Computed values

## SnGeO4 (I-4m2), neutral Ge vacancy, 30-atom cell
SCAN results
theoretical largest eigenvalue gap in the neighborhood of the Fermi level: 1.172 eV
theoretical HOMO-LUMO energy gap ΔE<sub>HL</sub>: 1.172 eV